| compound | symmetry | functional | bulk modulus [GPa] |
|---|---|---|---|
| rhombohedral Zn4Au3Ag | R-3m | r2SCAN | 126 |
| triclinic TeSe3O | P1 | r2SCAN+rVV10 | 12 |
| Mg2Pt9Ag | P4/mmm | r2SCAN | 210 |
| Tl2TeS3 | Pnma | r2SCAN+rVV10 | 24 |
| monoclinic Os3Ca2B5 | C2 | r2SCAN | 162 |
| LaInIrO6 | P-31c | r2SCAN | 131 |
| Rb2MnF6 | P63mc | r2SCAN+U | 26 |
| tetragonal RhWNb6 | I4/mmm | r2SCAN | 206 |
| monoclinic HfZn2O4 | C2/m | r2SCAN | 111 |
| hexagonal CuHo3SiS7 | P63 | r2SCAN | 75 |
| cubic Mg3Si6P8 | P4332 | r2SCAN | 56 |
| tetragonal Cr2La2SrO7 | I4/mmm | r2SCAN+U | 168 |
| hexagonal AuYSb | P63/mmc | r2SCAN | 79 |
| rhombohedral CuNi4Co2 | R-3m | r2SCAN | 211 |
| trigonal IrBaSbO6 | P312 | r2SCAN | 96 |
| orthorhombic RuSr2BaO5 | Immm | r2SCAN | 118 |